Calculated properties

At the WC level, Sc_Zn⁰ in cubic ScRhNiZn (F4̄3m, No. 216) (32-atom supercell, referenced to the pure elements) (remark: doubtful: it includes the strain energy of another functional's geometry) shows a formation energy of -0.3 eV. At the HSE06 level, SrZnC2N4 (P21/m) shows a theoretical widest gap near the Fermi level of 4.370 eV and a theoretical gap between filled and empty levels of 4.370 eV.